Calculated properties

We ran r²SCAN on BaNi2Sb2 (space group #139) and found that its ΔEf is -0.6 eV/atom.
When Ca2PtSi3 (space group #191) is calculated with r²SCAN, the ε′(633 nm) is 7.7 and the imaginary permittivity ε″ at 633 nm is 9.5.